Sc2Fe3Si5 (P4/mnc): theory against experiment

Band gap: expt.: 0 eV (tP40 (Fe3Sc2Si5 type), a metal, no gap) | calculated: DFT-r2SCAN 0.00 eV
Density: expt.: 4.82 g/cm³ | calculated: DFT-r2SCAN 4.95 g/cm³